DFT results

DFT (r2SCAN) predicts that KNO$_3$ (Pmmn) has an E$_f$ of -1.05 eV/atom. Measurements on KNO3 (niter, Pnma) find a formation enthalpy of -494.5 kJ/mol (298 K).